Computed values

Formula  Symmetry  Case  experimental value  Theory  Result
Hf1 Zn3 Zr12  P4/mmm  Zr(Zn)^0 (site 1 of 2), 32-atom host supercell  -  r²SCAN  displacement d_max of the most displaced host atom 0.076 Å
(010) Si1 Ti1 surface  Cmcm  film thickness 4.7 Å  -  vdW-DF2  WF 4.10 eV
MgMoPd6  P4/mmm  -  -  HISS  density of states within about 0.4 eV of the Fermi energy 0.238 states/eV per atom
YLF (LiYF4)  -  -  band gap = 10.3 eV (scheelite, single crystal)  GGA-PBEsol  theoretical widest DOS gap near the Fermi level EF 8.008 eV; theoretical energy of the lowest unoccupied state relative to the highest occupied state 8.008 eV